Crystal; Space group; System; Theory; Remark; Result
La4ZnAl2; R-3m; (10-11) surface, 13.4 Å film; HSE06 hybrid DFT; doubtful: it includes the strain energy of another functional's geometry; surface energy σ 0.95 J m-2
Zr₃PdPt₃As₄; No. 8; -; DFT (PBEsol); -; effective mass of electrons 0.28 m_0
Be2Hf; P6/mmm; (11-20) surface, 11.3 Å film; MACE-MPA-0 (machine-learned potential); -; surface energy σ 2.11 J m-2
Zr₂Ni₂GaSb; No. 43; vanadium dopant on a Zr site, 1 out of 8; r²SCAN+SOC; -; "calculated largest spacing between adjacent energy levels near the Fermi level 0.704 eV; calculated energy of the lowest unoccupied state relative to the highest occupied state 0.000 eV"
Mg₂PdNi; No. 123; Co dopant on a Ni site, doped with 12.5% cobalt; PBEsol+SOC; -; density of states within about 0.4 eV of the Fermi energy 0.415 states/eV per atom
Sr₂PtH₄; No. 139; Co dopant on a Pt site, 1 out of 5; r²SCAN+rVV10; doubtful: differences from other cells or methods may come from unequal k-meshes, smearings or other settings; largest on-site spin moment 1.121 μB
GaAl₂As₃(100) surface; No. 31; 8.0 Å thick film; HISS; -; CBM depth below vacuum 3.97 eV
LiCaGaF₆(112̄0) surface; No. 149; 10.2 Å thick film; r²SCAN+D3(BJ)-ATM+SOC; -; calculated band gap 6.17 eV
Mg₄IrPdIn₂(112̄0) surface; No. 187; 11.5 Å thick film; DFT (PBEsol); -; work function 4.23 eV
SrCa₂O₃; No. 164; -; N12-SX; -; "calculated largest spacing between adjacent energy levels near the Fermi level 5.045 eV; calculated energy of the lowest unoccupied state relative to the highest occupied state 5.045 eV"
BaSrNi2Zn2Ge4; C222; -; DFT-LDA; -; "density of states within about 0.4 eV of the Fermi energy 0.484 states/eV per atom; mixing energy relative to SrNiZnGe₂ and BaNiZnGe₂ in the I4̄m2 structure 5.734 meV per atom"
CaRhGa₃; No. 107; Si dopant on a Ga site (8-fold site), 1 out of 15; r2SCAN meta-GGA; -; "cell parameter a 4.218 Å; c 10.64 Å; average distance from the impurity site to the 8 nearest atoms 2.744 Å; change in cell volume per atom -0.663 %"
Cd₆S₂Se₃Te; No. 8; As dopant on a Se site (site 2 of 3), 1 out of 9; PET-OMat-S (machine-learned potential); -; substitution energy 1.58 eV
Cs2SnCl4Br2; I4/mmm; (100) surface, 3.8 Å film; DFT-LDA; -; IP 6.62 eV
LiSnS₂(101̄0) surface; No. 166; 4.3 Å thick film; r2SCAN meta-GGA; doubtful: a label or description may not fit the structure that was computed; calculated smallest direct gap 1.271 eV
LaCe₂In₂; No. 44; -; DFT (PBEsol); doubtful: the cell and its end members may not have kept one structure; mixing energy relative to La₃In₂ and Ce₃In₂ in the Immm structure 6.444 meV per atom
Ru₃Co₄Ge₂Si₂; No. 156; -; DFT (PBEsol); -; "cell parameter a 3.930 Å; c 10.39 Å"
CaCrF5; C2/c; O substituting for F (site 2 of 3), 1 in 20; PBEsol0; -; "calculated largest spacing between adjacent energy levels near the Fermi level 3.859 eV; calculated energy of the lowest unoccupied state relative to the highest occupied state 3.859 eV; total magnetic moment per cell 11 μB; largest on-site spin moment 2.546 μB"
VW₂Ge₃Si₃(110) surface; No. 107; 4.6 Å thick film; DFT (PBEsol); -; work function 4.56 eV
HfSeHBr; No. 160; -; HISS+SOC; -; "calculated smallest direct gap 3.185 eV; mh* (harmonic average over directions) 0.606 m_0"
AgPbAsS₃(001) surface; No. 14; 3.6 Å thick film; vdW-DF-C09; doubtful: it includes the strain energy of another functional's geometry; surface energy σ 0.42 J m-2
K₂CdSnS₄; No. 121; -; SevenNet-l3i5 (machine-learned potential); -; lowest optical phonon frequency at Γ (imaginary shown as negative) 50.75 1/cm
Sc₃Pt₂Ga₃; -; (101̄0) thin film, ~12 Å thick, indexed on the ordered crystal's axes, outermost Pt replaced by Pd; HSE06 hybrid DFT; -; calculated band gap 0.00 eV
SnZnO₂(001) surface; No. 2; 22.2 Å thick film; HISS; -; calculated smallest direct gap 2.883 eV